With PBE+D2, we obtain for wurtzite aluminum antimonide (remark: doubtful: it includes the strain energy of another functional's geometry) a formation energy per atom of -0.11 eV/atom. Measurements on AlSb (cubic, F-43m) find a formation enthalpy of -50.2 kJ/mol, or -0.26 eV/atom (298 K).
Calculations on WMoS₃Se [Pm] with LDA (remark: doubtful: it includes the strain energy of another functional's geometry) yield a formation energy per atom of -0.97 eV/atom.